1. Mg6SeTe5 in #12: DFT-PBEsol (remark: doubtful) CBM effective mass 0.22 m_0
2. Al4Cu2Rh in #65: MS2 density of states within about 0.2 eV of the Fermi energy 0.248 states/eV per atom